Relaxed structures from a DFT study of the C vacancy at the C core of the Frank partial of vacancy type in SiC (P63mc)

They can include metastable forms and reference structures, such as a clean host or a free molecule. Learned potentials proposed many of the starting structures, and made any amorphous part.

The defect in the dipole's cell (C359Si360, charge -1, net moment 1 μB), relaxed in r2SCAN:
719
Lattice="15.9459 -19.0004 0.0069 16.0182 19.0004 0.1043 0 0 12.3107" pbc="T T T"
Si 17.705 -13.54 0.029
C 17.716 -11.622 0.041
Si 15.941 -10.964 0.03
C 15.942 -9.071 0.039
Si 14.184 -8.371 0.028
C 14.21 -6.496 0.038
C 5.387 -2.985 0.018
Si 5.379 3.01 0.038
C 5.362 4.941 0.045
Si 21.262 -10.862 0.059
C 21.257 -8.977 0.061
Si 19.477 -8.421 0.056
Si 24.805 -8.033 0.066
C 19.488 -6.535 0.067
Si 15.99 -5.929 0.055
Si 21.243 -5.856 0.073
C 16.044 -4.06 0.073
C 21.259 -3.992 0.087
Si 17.802 -3.434 0.088
Si 12.56 -3.35 0.054
C 17.878 -1.562 0.116
C 12.697 -1.521 0.076
Si 10.979 -0.889 0.078
Si 16.136 -0.936 0.104
Si 21.359 -0.91 0.136
C 11.019 0.903 0.099
C 16.113 0.93 0.128
Si 9.194 1.011 0.096
Si 14.371 1.544 0.109
C 8.97 2.877 0.079
C 14.28 3.406 0.098
C 19.482 3.422 0.131
Si 10.719 3.74 0.086
Si 21.239 3.988 0.136
Si 16.019 4.055 0.109
C 10.683 5.603 0.078
Si 7.113 5.772 0.063
C 21.269 5.847 0.108
C 16.003 5.929 0.1
Si 12.451 6.372 0.087
Si 17.765 6.573 0.105
C 7.126 7.675 0.062
C 12.469 8.252 0.081
C 17.769 8.466 0.096
Si 10.662 8.684 0.073
Si 15.993 9.081 0.089
C 10.668 10.567 0.065
Si 7.253 -2.557 0.203
Si 19.529 1.552 0.187
C 21.266 0.918 0.28
Si 6.17 0.411 1.198
C 25.258 0.461 1.359
C 16.776 -16.742 1.532
C 13.229 -14.041 1.531
Si 15.027 -13.485 1.549
C 9.73 -11.114 1.536
C 7.951 -8.412 1.526
Si 11.523 -8.166 1.547
C 11.541 -6.29 1.55
C 6.186 -5.693 1.53
C 2.641 -2.887 1.516
Si 4.48 -2.283 1.538
Si 24.23 -1.102 1.542
C 4.427 -0.325 1.521
Si 0.788 0.332 1.506
Si 27.184 0.529 1.505
Si 2.656 2.897 1.548
C 18.609 -14.178 1.568
Si 20.392 -13.476 1.592
C 15.042 -11.569 1.565
C 20.396 -11.555 1.595
Si 18.604 -10.977 1.584
Si 13.287 -10.829 1.554
C 18.601 -9.081 1.591
C 13.275 -8.941 1.562
C 23.93 -8.737 1.604
Si 16.833 -8.45 1.583
Si 22.124 -8.292 1.602
C 16.853 -6.563 1.594
C 22.125 -6.426 1.61
Si 18.616 -5.93 1.607
Si 13.352 -5.844 1.575
Si 23.873 -5.704 1.603
Si 8.017 -5.308 1.55
C 18.655 -4.058 1.624
C 13.42 -3.996 1.591
C 23.849 -3.884 1.6
C 8.08 -3.484 1.596
Si 15.195 -3.422 1.611
Si 20.402 -3.399 1.631
Si 9.862 -3.086 1.59
Si 25.503 -2.972 1.599
C 29.117 -2.931 1.589
C 15.286 -1.557 1.634
C 10.036 -1.245 1.629
C 7.442 -0.913 1.572
Si 13.554 -0.929 1.624
C 30.891 -0.302 1.589
C 8.798 -0.214 1.615
C 13.548 0.916 1.644
Si 11.799 1.484 1.639
C 6.305 2.385 1.581
C 27.36 2.517 1.589
Si 29.182 3.025 1.613
Si 8.02 3.319 1.608
C 11.662 3.306 1.627
Si 23.869 3.796 1.584
Si 13.393 3.98 1.635
C 8.021 5.231 1.606
C 23.927 5.639 1.602
C 13.363 5.834 1.628
C 18.634 5.931 1.647
Si 25.749 5.994 1.621
Si 9.77 6.097 1.615
Si 15.118 6.534 1.636
Si 20.409 6.507 1.644
C 9.797 7.984 1.611
Si 7.983 8.385 1.603
C 15.123 8.422 1.628
C 20.416 8.388 1.634
Si 23.992 8.709 1.627
Si 13.33 8.94 1.62
Si 18.658 9.083 1.634
C 13.325 10.842 1.61
C 18.651 10.982 1.627
Si 11.517 11.301 1.603
Si 22.208 11.407 1.634
Si 16.869 11.64 1.619
C 11.504 13.217 1.596
C 16.856 13.562 1.611
Si 13.228 14.09 1.596
Si 18.661 14.187 1.622
Si 14.982 16.758 1.594
C 20.493 -1.539 1.667
Si 18.732 -0.935 1.662
C 18.685 0.929 1.713
Si 16.945 1.561 1.673
C 16.884 3.437 1.652
C 22.083 3.358 1.68
Si 18.63 4.056 1.665
Si 22.16 1.514 1.861
Si 24.474 1.272 2.843
C 14.034 -16.691 3.047
Si 15.866 -16.092 3.07
C 15.907 -14.166 3.088
Si 17.704 -13.542 3.106
Si 12.379 -13.305 3.072
C 17.715 -11.623 3.118
C 12.387 -11.396 3.09
Si 15.942 -10.965 3.108
Si 21.263 -10.863 3.136
Si 10.641 -10.59 3.079
C 15.942 -9.072 3.117
C 21.257 -8.978 3.138
C 10.619 -8.711 3.085
Si 14.185 -8.372 3.106
Si 19.477 -8.422 3.134
Si 24.805 -8.034 3.143
Si 8.866 -7.904 3.072
C 14.21 -6.497 3.116
C 19.488 -6.536 3.145
C 24.807 -6.163 3.142
C 8.879 -6.043 3.071
Si 15.99 -5.929 3.133
Si 10.689 -5.619 3.097
Si 26.53 -5.265 3.141
Si 5.357 -4.919 3.065
C 10.767 -3.765 3.116
Si 12.582 -3.365 3.139
Si 22.996 -3.311 3.137
C 26.498 -3.336 3.137
C 5.388 -2.962 3.068
Si 7.26 -2.388 3.081
Si 28.164 -2.333 3.122
C 23.157 -1.415 3.111
C 1.703 -0.311 3.051
C 28.057 -0.271 3.069
Si 3.55 0.329 3.074
Si 29.956 0.356 3.119
C 3.569 2.265 3.091
C 8.952 2.822 3.147
Si 5.378 2.957 3.119
C 24.69 3.089 3.104
Si 26.538 3.319 3.135
C 5.362 4.916 3.123
Si 7.108 5.76 3.14
C 7.124 7.669 3.139
Si 10.66 8.682 3.15
C 10.668 10.565 3.142
Si 14.182 11.553 3.149
C 14.156 13.495 3.138
Si 15.941 14.193 3.146
C 15.907 16.122 3.139
Si 21.242 -5.857 3.151
C 16.044 -4.06 3.151
C 21.259 -3.992 3.165
Si 17.802 -3.435 3.165
C 17.877 -1.562 3.193
C 12.733 -1.537 3.167
Si 11.027 -0.916 3.163
Si 16.134 -0.938 3.182
Si 21.358 -0.911 3.214
Si 9.174 0.932 3.163
C 11.006 0.88 3.172
C 16.11 0.928 3.206
Si 14.368 1.54 3.187
C 14.28 3.402 3.176
C 19.482 3.421 3.208
Si 10.708 3.722 3.16
Si 21.239 3.988 3.214
Si 16.019 4.053 3.187
C 26.597 5.238 3.159
C 10.676 5.591 3.155
C 21.268 5.846 3.185
C 16.003 5.927 3.177
Si 23.068 6.321 3.152
Si 12.448 6.366 3.164
Si 17.764 6.572 3.183
C 12.467 8.248 3.159
C 23.074 8.19 3.165
C 17.768 8.465 3.173
Si 21.322 8.951 3.173
Si 15.993 9.079 3.167
C 21.31 10.835 3.171
C 15.981 10.983 3.157
Si 19.554 11.599 3.166
C 19.556 13.522 3.161
Si 17.735 16.761 3.153
Si 19.529 1.552 3.265
C 21.266 0.918 3.358
C 25.259 0.461 4.437
C 16.768 -16.743 4.611
C 18.606 -14.178 4.646
C 13.23 -14.042 4.61
Si 15.028 -13.487 4.627
C 15.044 -11.57 4.643
C 9.731 -11.115 4.616
Si 13.288 -10.831 4.633
C 13.279 -8.943 4.642
C 7.95 -8.423 4.609
Si 11.527 -8.173 4.63
C 11.549 -6.3 4.639
C 6.189 -5.695 4.6
Si 8.02 -5.305 4.588
C 8.081 -3.474 4.555
Si 9.865 -3.096 4.648
C 2.634 -2.889 4.588
Si 4.476 -2.283 4.593
Si 24.23 -1.102 4.62
C 4.407 -0.326 4.633
Si 0.766 0.33 4.582
Si 27.185 0.528 4.583
Si 2.647 2.898 4.626
Si 20.389 -13.476 4.661
C 20.394 -11.555 4.67
Si 18.603 -10.978 4.661
C 18.601 -9.081 4.668
C 23.93 -8.738 4.681
Si 16.832 -8.45 4.661
Si 22.124 -8.293 4.68
C 16.852 -6.563 4.673
C 22.125 -6.426 4.688
Si 18.615 -5.93 4.685
Si 13.357 -5.848 4.659
Si 23.873 -5.704 4.681
C 18.653 -4.058 4.702
C 13.428 -4.001 4.68
C 23.849 -3.885 4.677
Si 15.199 -3.424 4.695
Si 20.401 -3.399 4.709
Si 25.503 -2.973 4.677
C 29.113 -2.933 4.668
C 15.293 -1.558 4.72
C 20.492 -1.539 4.745
C 10.037 -1.255 4.701
C 7.43 -0.909 4.703
Si 13.564 -0.932 4.711
Si 18.73 -0.935 4.74
C 30.878 -0.304 4.667
C 8.791 -0.235 4.707
C 13.541 0.914 4.723
Si 11.786 1.477 4.713
C 6.297 2.379 4.666
C 27.36 2.517 4.667
Si 29.183 3.024 4.692
Si 8.014 3.299 4.683
C 11.656 3.299 4.701
C 16.885 3.436 4.729
Si 23.869 3.796 4.662
Si 13.39 3.976 4.711
Si 18.631 4.055 4.742
C 8.021 5.218 4.68
C 23.927 5.639 4.681
C 13.361 5.831 4.705
C 18.633 5.93 4.725
Si 25.749 5.993 4.7
Si 9.767 6.092 4.691
Si 15.117 6.532 4.713
Si 20.409 6.506 4.723
C 9.796 7.98 4.688
Si 7.983 8.384 4.677
C 15.122 8.42 4.706
C 20.416 8.386 4.714
Si 23.991 8.703 4.709
Si 13.329 8.938 4.697
Si 18.658 9.082 4.711
C 13.324 10.84 4.688
C 18.65 10.981 4.703
Si 11.517 11.3 4.681
Si 22.21 11.405 4.708
Si 16.868 11.638 4.696
C 11.503 13.216 4.674
C 16.854 13.56 4.687
Si 13.226 14.089 4.674
Si 18.658 14.186 4.695
Si 14.974 16.756 4.673
C 18.685 0.929 4.79
Si 16.945 1.56 4.75
C 22.083 3.358 4.758
Si 22.16 1.514 4.938
Si 6.139 0.411 5.049
Si 24.475 1.272 5.92
Si 7.253 -2.542 5.966
C 14.034 -16.691 6.127
Si 8.861 -7.89 6.148
C 8.868 -6.019 6.142
Si 5.343 -4.938 6.129
C 5.379 -2.987 6.114
C 1.662 -0.315 6.132
C 28.057 -0.272 6.15
Si 15.866 -16.093 6.151
C 15.907 -14.167 6.168
Si 17.705 -13.541 6.185
Si 12.378 -13.304 6.15
C 17.716 -11.623 6.197
C 12.386 -11.395 6.168
Si 15.942 -10.965 6.186
Si 21.262 -10.863 6.212
Si 10.639 -10.587 6.158
C 15.942 -9.072 6.196
C 21.257 -8.978 6.215
C 10.614 -8.706 6.166
Si 14.185 -8.372 6.187
Si 19.476 -8.421 6.211
Si 24.805 -8.034 6.221
C 14.21 -6.497 6.201
C 19.488 -6.536 6.222
C 24.807 -6.163 6.219
Si 15.99 -5.929 6.215
Si 21.242 -5.857 6.228
Si 10.685 -5.612 6.175
Si 26.53 -5.265 6.219
C 16.044 -4.06 6.235
C 21.259 -3.992 6.242
C 10.758 -3.757 6.194
Si 12.576 -3.362 6.218
Si 17.802 -3.434 6.246
Si 22.996 -3.311 6.214
C 26.498 -3.336 6.215
Si 28.164 -2.333 6.201
C 12.723 -1.533 6.25
C 23.157 -1.415 6.188
Si 11.014 -0.911 6.243
Si 3.475 0.318 6.154
Si 29.956 0.356 6.201
C 3.557 2.267 6.171
C 8.954 2.832 6.227
Si 5.361 3.005 6.198
C 24.69 3.089 6.182
Si 26.538 3.319 6.213
Si 10.708 3.725 6.236
C 5.355 4.938 6.199
C 26.597 5.238 6.237
C 10.676 5.593 6.231
Si 7.108 5.766 6.212
Si 23.068 6.322 6.232
Si 12.448 6.367 6.241
C 7.124 7.671 6.213
C 12.467 8.249 6.236
C 23.074 8.19 6.247
Si 10.66 8.682 6.226
Si 15.993 9.079 6.244
C 10.668 10.565 6.219
C 21.31 10.838 6.248
C 15.981 10.983 6.235
Si 14.182 11.553 6.226
Si 19.55 11.594 6.242
C 14.155 13.494 6.216
C 19.548 13.514 6.235
Si 15.94 14.191 6.223
C 15.904 16.118 6.217
Si 17.729 16.756 6.228
C 17.877 -1.562 6.275
Si 16.134 -0.938 6.265
Si 21.358 -0.91 6.291
Si 9.167 0.945 6.261
C 10.999 0.884 6.256
C 16.111 0.928 6.283
Si 14.368 1.541 6.262
Si 19.529 1.552 6.343
C 14.28 3.403 6.251
C 19.483 3.421 6.286
Si 21.239 3.988 6.292
Si 16.019 4.053 6.263
C 21.268 5.846 6.264
C 16.003 5.928 6.255
Si 17.764 6.572 6.26
C 17.768 8.465 6.251
Si 21.322 8.953 6.251
C 21.267 0.918 6.436
Si 6.133 0.435 7.452
C 25.258 0.461 7.515
C 8.053 -3.407 7.595
C 16.771 -16.743 7.695
C 18.607 -14.177 7.728
C 13.229 -14.04 7.688
Si 15.026 -13.485 7.706
Si 20.389 -13.471 7.747
C 15.042 -11.568 7.721
C 20.395 -11.552 7.75
C 9.729 -11.112 7.694
Si 18.603 -10.976 7.739
Si 13.286 -10.828 7.711
C 18.601 -9.08 7.746
C 13.274 -8.94 7.721
Si 16.833 -8.45 7.739
C 7.95 -8.406 7.689
Si 11.521 -8.163 7.71
C 11.537 -6.286 7.723
Si 13.35 -5.843 7.74
C 6.183 -5.683 7.673
Si 8.003 -5.27 7.652
Si 9.853 -3.066 7.717
C 2.642 -2.891 7.659
C 29.116 -2.933 7.747
Si 4.481 -2.281 7.656
Si 24.23 -1.102 7.697
C 4.392 -0.333 7.683
Si 0.774 0.331 7.677
Si 27.184 0.529 7.662
C 6.289 2.414 7.747
C 27.36 2.517 7.746
Si 2.651 2.898 7.712
Si 23.87 3.796 7.74
C 23.93 -8.737 7.758
Si 22.124 -8.292 7.757
C 16.853 -6.563 7.752
C 22.125 -6.426 7.765
Si 18.616 -5.929 7.763
Si 23.873 -5.704 7.758
C 18.655 -4.058 7.781
C 13.416 -3.994 7.764
C 23.849 -3.885 7.755
Si 15.192 -3.422 7.776
Si 20.402 -3.399 7.787
Si 25.503 -2.973 7.755
C 15.283 -1.556 7.802
C 20.493 -1.539 7.823
C 10.012 -1.229 7.787
Si 13.551 -0.927 7.795
Si 18.733 -0.934 7.818
C 30.883 -0.303 7.754
C 8.78 -0.193 7.835
C 13.546 0.918 7.799
Si 11.797 1.487 7.787
Si 16.945 1.561 7.828
Si 29.182 3.025 7.77
Si 8.011 3.326 7.753
C 11.662 3.308 7.774
C 16.884 3.438 7.806
C 22.083 3.358 7.836
Si 13.394 3.981 7.786
Si 18.631 4.056 7.82
C 8.019 5.236 7.753
C 23.927 5.639 7.759
C 13.363 5.835 7.782
C 18.634 5.931 7.802
Si 25.749 5.995 7.778
Si 9.769 6.099 7.766
Si 15.118 6.534 7.79
Si 20.409 6.508 7.801
C 9.797 7.985 7.764
Si 7.983 8.386 7.754
C 15.123 8.422 7.783
C 20.416 8.389 7.792
Si 23.992 8.712 7.788
Si 13.33 8.94 7.774
Si 18.657 9.082 7.789
C 13.324 10.842 7.765
C 18.65 10.981 7.782
Si 11.517 11.301 7.758
Si 22.209 11.412 7.785
Si 16.868 11.639 7.774
C 11.504 13.217 7.752
C 16.855 13.561 7.764
Si 13.228 14.09 7.752
Si 18.658 14.185 7.77
Si 14.98 16.757 7.754
C 18.686 0.929 7.868
Si 22.16 1.514 8.016
C 7.421 -0.742 8.123
Si 7.228 -2.493 9.027
Si 24.474 1.273 8.998
C 14.033 -16.69 9.205
Si 15.865 -16.09 9.229
C 15.907 -14.164 9.245
Si 12.377 -13.302 9.228
C 12.383 -11.391 9.246
Si 10.635 -10.579 9.235
C 10.605 -8.693 9.243
Si 8.85 -7.858 9.23
C 8.842 -5.962 9.228
Si 5.343 -4.929 9.207
C 5.385 -2.973 9.186
C 1.718 -0.309 9.22
C 28.055 -0.271 9.227
Si 3.581 0.324 9.239
Si 17.704 -13.539 9.263
C 17.715 -11.621 9.274
Si 15.941 -10.964 9.264
Si 21.262 -10.86 9.291
C 15.941 -9.071 9.273
C 21.257 -8.976 9.294
Si 14.184 -8.371 9.263
Si 19.477 -8.421 9.289
Si 24.804 -8.033 9.298
C 14.21 -6.496 9.276
C 19.489 -6.535 9.3
C 24.807 -6.163 9.297
Si 15.99 -5.929 9.291
Si 21.243 -5.857 9.306
Si 10.669 -5.585 9.259
Si 26.53 -5.264 9.297
C 16.044 -4.06 9.31
C 21.26 -3.992 9.32
C 10.721 -3.721 9.281
Si 17.802 -3.434 9.322
Si 12.555 -3.347 9.3
Si 22.997 -3.311 9.292
C 26.498 -3.335 9.293
Si 28.165 -2.332 9.279
C 12.692 -1.518 9.336
C 23.158 -1.415 9.266
Si 10.975 -0.881 9.331
Si 16.136 -0.936 9.341
Si 29.953 0.356 9.28
C 11.018 0.91 9.33
Si 9.195 1.03 9.342
Si 14.37 1.545 9.34
C 3.58 2.267 9.253
C 8.963 2.883 9.292
Si 5.381 2.988 9.276
C 24.69 3.089 9.26
Si 26.538 3.32 9.291
C 14.28 3.406 9.329
Si 10.718 3.742 9.309
Si 16.019 4.055 9.341
C 5.361 4.935 9.282
C 26.596 5.239 9.315
C 10.682 5.604 9.308
Si 7.109 5.772 9.291
C 21.269 5.847 9.341
C 16.003 5.929 9.332
Si 23.068 6.323 9.308
Si 12.451 6.372 9.318
Si 17.764 6.573 9.338
C 7.125 7.676 9.292
C 23.073 8.193 9.323
C 12.469 8.253 9.314
C 17.768 8.466 9.329
Si 10.662 8.685 9.304
Si 21.322 8.957 9.329
Si 15.993 9.081 9.322
C 10.668 10.567 9.297
C 21.311 10.846 9.327
C 15.981 10.985 9.313
Si 14.183 11.555 9.304
Si 19.552 11.598 9.32
C 14.159 13.497 9.294
C 19.55 13.521 9.312
Si 15.946 14.195 9.301
C 15.92 16.124 9.296
Si 17.756 16.764 9.31
C 17.878 -1.561 9.35
Si 21.359 -0.91 9.369
C 16.112 0.93 9.36
Si 19.529 1.552 9.42
C 19.483 3.422 9.364
Si 21.239 3.989 9.369
C 21.267 0.918 9.513
C 25.258 0.461 10.593
C 2.675 -2.879 10.746
Si 0.78 0.332 10.739
Si 27.184 0.529 10.739
C 16.773 -16.741 10.768
C 18.608 -14.175 10.802
C 13.228 -14.039 10.765
Si 15.026 -13.484 10.783
Si 20.39 -13.468 10.819
C 15.041 -11.567 10.798
C 20.395 -11.55 10.827
C 9.728 -11.11 10.77
Si 18.603 -10.975 10.817
Si 13.285 -10.827 10.788
C 18.601 -9.08 10.824
C 13.273 -8.938 10.796
C 23.93 -8.736 10.837
C 7.946 -8.403 10.762
Si 16.833 -8.45 10.816
Si 22.124 -8.292 10.835
Si 11.52 -8.16 10.783
C 16.854 -6.563 10.828
C 22.125 -6.426 10.843
C 11.536 -6.283 10.79
Si 18.617 -5.929 10.84
Si 13.35 -5.841 10.812
C 6.177 -5.666 10.758
Si 23.873 -5.704 10.836
Si 7.977 -5.196 10.762
C 13.415 -3.993 10.831
C 23.85 -3.884 10.833
Si 15.192 -3.421 10.848
C 7.985 -3.258 10.761
Si 9.805 -3.005 10.812
Si 25.503 -2.972 10.833
C 29.118 -2.931 10.823
Si 4.54 -2.277 10.757
Si 24.231 -1.101 10.775
C 4.562 -0.326 10.757
C 30.886 -0.302 10.825
C 6.34 2.438 10.811
C 27.36 2.518 10.823
Si 2.654 2.901 10.781
Si 29.182 3.026 10.848
Si 8.041 3.353 10.839
Si 23.87 3.796 10.817
C 8.029 5.25 10.835
C 23.927 5.639 10.835
Si 9.776 6.106 10.846
C 9.799 7.989 10.843
Si 7.984 8.387 10.833
C 13.325 10.843 10.843
Si 11.517 11.301 10.836
C 11.504 13.217 10.83
C 16.862 13.567 10.843
Si 13.229 14.091 10.829
Si 14.984 16.759 10.828
C 18.656 -4.058 10.857
Si 20.403 -3.399 10.865
C 15.286 -1.555 10.873
C 20.494 -1.539 10.9
C 9.893 -1.149 10.862
Si 13.556 -0.922 10.864
Si 18.733 -0.934 10.895
C 8.668 0.073 10.869
C 13.551 0.923 10.877
C 18.686 0.929 10.945
Si 11.802 1.494 10.87
Si 16.946 1.562 10.905
C 11.66 3.314 10.856
C 16.884 3.439 10.884
C 22.083 3.358 10.913
Si 13.394 3.983 10.866
Si 18.631 4.056 10.898
C 13.364 5.837 10.86
C 18.634 5.932 10.88
Si 25.748 5.996 10.855
Si 15.119 6.535 10.868
Si 20.409 6.508 10.878
C 15.123 8.423 10.861
C 20.416 8.389 10.868
Si 23.991 8.714 10.862
Si 13.331 8.942 10.853
Si 18.658 9.083 10.866
C 18.651 10.983 10.859
Si 22.212 11.421 10.865
Si 16.87 11.642 10.852
Si 18.669 14.192 10.852
Si 6.426 0.5 11.138
Si 22.16 1.514 11.094
Si 24.474 1.273 12.076
C 14.035 -16.69 12.281
Si 15.867 -16.091 12.304
C 15.908 -14.165 12.322
Si 12.377 -13.302 12.305
C 12.383 -11.392 12.323
Si 10.636 -10.581 12.311
C 10.608 -8.697 12.317
Si 8.854 -7.868 12.297
C 8.85 -5.981 12.291
Si 10.672 -5.59 12.321
Si 5.344 -4.937 12.307
C 10.731 -3.727 12.335
C 23.157 -1.415 12.344
C 1.71 -0.311 12.27
C 28.058 -0.271 12.304
Si 3.552 0.323 12.286
C 3.58 2.27 12.317
C 24.69 3.089 12.337
C 24.807 -6.163 12.375
Si 26.53 -5.264 12.375
Si 22.996 -3.311 12.37
C 26.499 -3.335 12.37
Si 28.166 -2.332 12.355
Si 29.958 0.357 12.354
Si 26.537 3.32 12.368
C 26.596 5.239 12.392
Si 23.068 6.323 12.384
C 23.073 8.192 12.397
Si 21.322 8.956 12.404
C 21.311 10.844 12.402
C 15.982 10.986 12.39
Si 14.183 11.555 12.382
Si 19.551 11.597 12.399
C 14.159 13.497 12.371
C 19.55 13.518 12.396
Si 15.946 14.195 12.379
C 15.918 16.124 12.37
Si 17.753 16.761 12.382
